Simulation summary

r2SCAN gives hexagonal HfRe2 (P63/mmc) a volume of 17 Å³ per atom.
r2SCAN predicts that rhombohedral NaAsO2NH (R-3) has a volume of 13 Å³ per atom.